DFT results

DFT-r2SCAN predicts that the (131) surface of Ca2CdO3 [C2/m] has a surface energy of 0.8 J/m2. DFT-r2SCAN gives Mg3B2N4(001) [Ccce, No. 68] a surface energy of 1.1 J/m2. r2SCAN+U+rVV10 gives WMoO6(10-2) [P-1, No. 2] a surface energy of 0.6 J/m2. DFT-r2SCAN gives the (0001) surface of Na2Li6Ti12B32Cl [R-3m] a surface energy of 0.2 J/m2. DFT-r2SCAN gives MoOsB4(21-30) [P-6m2, No. 187] a surface energy of 3.1 J/m2. DFT-PBEsol gives the (210) surface of Y2Pd [Pnma] a surface energy of 1.2 J/m2. DFT-r2SCAN gives the (01-12) surface of Ti5Si [R32] a surface energy of 2.2 J/m2. DFT-r2SCAN predicts that the (110) surface of Zn2SnS4 [I-4] has a surface energy of 0.7 J/m2.